DFT results

r²SCAN on r²SCAN+rVV10 geometries run on unterminated 4H-SiC(11-20) surface, surface Si atom (bonded to 3 C, and to C of the adsorbate; 0.1 Å above the adsorbate-free surface's top heavy atom) beside reacted InMe3 (split into CH3In (on C and Si), CH3 (on Si) and CH3 (on C)), coverage 0.93 × 10¹⁴ cm⁻² (remark: other products may be lower) finished: net Bader charge of the silicon atom in the ground state = 2.76 e, Bader charge of Si with the core hole (hole charge included) = 1.70 e
HISS run on O vacancy near the interface of SiO₂-on-Si(001) (structure model 3), 5.6 Å from interface 1 in a-SiO₂, coordinated by 2 Si (remark: one site in one model; shallow levels aren't counted; includes a wider rearrangement of the stack) finished: equilibrium charge state at E_F = E_VBM of Si = 2 e, stable charge state at the Si CBM = 0.00 e
ωB97X-D3(BJ) run on the gas-phase ligand exchange Sc(MeCp)3 + Al(CH3)3 → Sc(MeCp)2(CH3) + Al(MeCp)(CH3)2 finished: S(TS) − ΣS(isolated starting reactants) at 298 K and 1 bar for step 1 of 2 on the singlet path = -195.9 J/(mol K), zero-point part of the activation enthalpy with respect to the separated reactants in step 1 of the 2-step singlet mechanism = 8.1 kJ/mol
RPBE on r²SCAN geometries run on Mg atom inserted into amorphous Ir₄₅Ta₅₅, seeded in the largest open-volume sites and relaxed, site-averaged (remark: not checked against measurements; a learned potential made the glass) finished: solution energy with respect to elemental bulk Mg = 0.91 eV, solution energy at the easiest hop's saddle against bulk Mg = 2.42 eV
rev-vdW-DF2 run on gaseous Al2(C12H18N2O2)(Me)4 (C12H18N2O2 has SMILES CC([O-])=CC(C)=NCCN=C(C)C=C(C)[O-]), corresponding to the crystal of space group P-1 with a primitive cell of 1 formula unit finished: harmonic wavenumber of the lowest-frequency vibrational mode = 10 cm^-1
r²SCAN+rVV10 run on α-quartz SiO₂(0001) slab with 9.7 F per nm² and 0.7 adsorbed HF per nm², surface unit cell of 1.44 nm² (remark: a rebuilt layer, which a real surface needn't reach) finished: number of broken back bonds per cell = 1
r²SCAN+rVV10 run on Si(100)-p(2×2), bare, with buckled dimers, reaction SiH2(NHtBu)2 → SiH2(NHtBu)* + NHtBu* (dissociative adsorption), 1.18 nm² surface cell (remark: crowded by its periodic images) finished: change in outward dipole moment per cell from the initial surface to the transition state = 0.43 e Å, Hirshfeld charge at the TS geometry of the N atom taking part in the reaction = -0.15 e
LAK ΔSCF on r²SCAN geometries run on amorphous In-Ga-O with In:Ga = 1:1, metal atom (of those within 4 Å) whose 1s level changes most at interstitial H (charge +1) (remark: not checked against measurements; a learned potential made the glass; without the cell's charged background, about 0.2 eV higher per unit of positive charge; some sites include a lasting rearrangement of the glass) finished: Ga 2p binding energy minus its mean value in the defect-free film (averaged over 13 Ga sites) = 0.30 eV, minimum Ga 2p core-level binding-energy shift over 13 Ga sites (relative to the Ga mean in the defect-free film) = -0.19 eV, XPS binding-energy shift of Ga 2p from the gallium average in the defect-free film (highest value among 13 sites where the probed atom is Ga) = 0.71 eV, mean Ga 2p binding energy of the 8 sites bound to 4 O minus that of all Ga atoms in the defect-free film = 0.41 eV, mean Ga 2p binding energy of the 5 sites bound to 5 O minus that of all Ga atoms in the defect-free film = 0.13 eV, In 3d binding energy minus its mean value in the defect-free film (averaged over 19 In sites) = 0.31 eV
r²SCAN run on Ta2Si in I4/mcm, free-standing 0.64 nm diameter [001] nanowire, 10 atoms per repeat, as Ta6Si4 (remark: this method missed its lab check on elements' work functions; magnetic here, unlike the bulk, perhaps spuriously; counted from a Fermi level inside its gap) finished: work function Φ = 3.75 eV
r²SCAN run on Nb at the Σ11 (113)[1-10] symmetric tilt grain boundary of fcc Rh, areal solute density 1/0.84 nm⁻² (remark: not checked against measurements) finished: ΔE_seg,FS from substitutional bulk Rh, solute in as-cleaved position, negative if bound = -0.06 eV
r²SCAN + one-dimensional multiphonon theory with HSE06 coupling run on Si2N2O in Cmc21, B on Si's site, net spin 2 μB at charge +1 and 1 μB at charge 0 (remark: one charge would lose its carrier to a band; such values missed their lab check badly, and real capture can be far faster) finished: direct multiphonon hole capture cross-section at 300 K, charge state 0 = 6.2e-19 cm²
HSE run on zinc-blende GaAs in F-43m, B on Ga's site next to interstitial H, charge 0, spin 1/2, about C3v symmetry, nucleus: B with 1 H at 1.23 Å and 3 As at 2.12 Å, part of the defect, 3.25 Å from the atom with the most spin (remark: in a test radical the isotropic part was over 25% off the all-electron value) finished: principal ¹¹B hyperfine coupling constant of smallest magnitude = 87.1 MHz, principal ¹¹B hyperfine coupling constant with the second-largest absolute value = 87.1 MHz, ¹¹B principal hyperfine component A_zz (largest in magnitude) = 122 MHz, part of the ¹¹B hyperfine constant a_iso due to core-electron spin polarization = -12.8 MHz